When Al2Si2O7 [#15] is calculated with DFT-r2SCAN, the V/N is 10.5 Å³/atom.
We ran DFT-PBE on the (100) face of Ca2Au2Pb intermetallic [#127] (7.8 Å film) and found that its workfunction is 2.66 eV.